Simulation summary

Q: What does DFT-r2SCAN give for an O atom (bonded to 1 In, 2 Ga and 1 Zn; 2.47 Å from the defect) at an O vacancy holding two H (charge +2; as one H on metal and a hydroxyl; the missing O was bonded to 1 In and 2 Ga; nearest metals Ga at 1.8 Å, In at 2.2 Å, Ga at 2.5 Å, Ga at 3.4 Å and Ga at 3.8 Å) in amorphous In-Ga-Zn oxide (In:Ga:Zn = 2:3:1) (remark: such values missed their lab check; a learned potential made the glass)?
A: The C_Q (e²qQ/h) of ¹⁷O is 1.37 MHz and the electric field gradient asymmetry parameter is 0.09.

Q: What does DFT-r2SCAN give for an O atom (bonded to 2 Ga and 1 Zn; to 2 Ga and 2 Zn without the defect; 2.70 Å from the defect) at interstitial H (charge -1; as H on metal; nearest metals In at 1.9 Å, Ga at 1.9 Å, Zn at 2.6 Å, Ga at 2.8 Å and Zn at 3.1 Å) in amorphous InGaZnO_x (In/Ga/Zn molar ratio 1/4/1) (remark: such values missed their lab check; a learned potential made the glass; usually not the lowest form at this charge; includes a lasting rearrangement of the glass)?
A: The C_Q (e²qQ/h) of ¹⁷O is 5.31 MHz and the electric field gradient asymmetry parameter is 0.50.

Task: estimate the LAK on r2SCAN geometries result for an O atom (bonded to 1 Ga and 3 Zn at 1.83 to 2.44 Å) in amorphous Ga-Zn mixed oxide with a molar Ga-to-Zn ratio of 1:5 (defect-free, melt-quenched sample 7) (remark: such values missed their lab check; a learned potential made the glass).
Answer: C_Q (e²qQ/h) of ¹⁷O 3.23 MHz

Task: estimate the LAK on r2SCAN geometries result for an O atom (bonded to 3 In and 1 Zn; 2.98 Å from the defect) at an O vacancy (charge 0; the missing O was bonded to 3 In and 1 Zn; nearest metals Zn at 1.6 Å, In at 2.1 Å, In at 2.3 Å, In at 2.8 Å and In at 2.9 Å) in amorphous InGaZnO_x (In/Ga/Zn molar ratio 5/1/6) (remark: such values missed their lab check; a learned potential made the glass).
Answer: C_Q (e²qQ/h) of ¹⁷O -2.14 MHz

Task: estimate the HSE06 on r2SCAN geometries result for an O atom (bonded to 2 Ga and 1 Zn; 3.28 Å from the defect) at an O vacancy holding one H (charge -1; as H on metal; the missing O was bonded to 1 In, 2 Ga and 1 Zn; nearest metals Ga at 1.8 Å, In at 1.9 Å, Ga at 2.3 Å, Zn at 2.3 Å and Ga at 3.5 Å) in amorphous In-Ga-Zn oxide (In:Ga:Zn = 3:2:1) (remark: such values missed their lab check; a learned potential made the glass; metals trap two of the electrons, and in HSE06 such forms are almost never as stable as charge +1).
Answer: C_Q (e²qQ/h) of ¹⁷O 3.69 MHz

Task: estimate the HSE06 on r2SCAN geometries result for an O atom (bonded to 3 In; 2.57 Å from the defect) at an O vacancy holding one H (charge -1; as H on metal; the missing O was bonded to 4 In; nearest metals In at 2.0 Å, In at 2.2 Å, In at 2.3 Å, In at 2.4 Å and Zn at 3.3 Å) in amorphous In-Zn oxide (In:Zn = 5:1) (remark: such values missed their lab check; a learned potential made the glass; it may ionize in a larger cell; metals trap two of the electrons, and in HSE06 such forms are almost never as stable as charge +1).
Answer: C_Q (e²qQ/h) of ¹⁷O 2.19 MHz

Q: What does HSE06 on r2SCAN geometries give for an O atom (bonded to 2 In and 1 Ga; 3.37 Å from the defect) at an O vacancy holding one H (charge -1; as H on metal; the missing O was bonded to 2 In and 1 Zn; nearest metals In at 1.8 Å, In at 1.9 Å, Zn at 2.2 Å, Ga at 3.3 Å and Zn at 3.5 Å) in InGaZnO4 (amorphous, quench rate = 3 K/ps) (remark: such values missed their lab check; a learned potential made the glass; it may ionize in a larger cell; metals trap two of the electrons, and in HSE06 such forms are almost never as stable as charge +1)?
A: The C_Q (e²qQ/h) of ¹⁷O is 5.86 MHz.

Task: estimate the LAK on r2SCAN geometries result for an O atom (bonded to 1 In, 2 Ga and 1 Zn; 2.83 Å from the defect) at an O vacancy holding one H (charge -1; as H on metal; the missing O was bonded to 1 In and 2 Zn; nearest metals Zn at 1.6 Å, Zn at 1.8 Å, In at 1.8 Å, In at 2.8 Å and Zn at 2.8 Å) in amorphous InGaZnO_x (In/Ga/Zn molar ratio 1/1/4) (remark: such values missed their lab check; a learned potential made the glass; metals trap two of the electrons, and in HSE06 such forms are almost never as stable as charge +1).
Answer: C_Q (e²qQ/h) of ¹⁷O 3.34 MHz